DFT results

r2SCAN on r2SCAN+rVV10 geometries gives a surface Mo atom (bonded to O and 10 Mo, and to C of the adsorbate; 1.1 Å below the adsorbate-free surface's top heavy atom) beside intact adsorbed 3-hexyne on Mo(110), with half a layer of O in threefold hollows (2×1) (coverage 0.89 per nm²) (remark: a bond of the surface opens) a Bader atomic charge q(Mo) in the electronic ground state of 0.64 e and a final-state partial charge on Mo from Bader analysis, including the charge of the core hole of 0.18 e.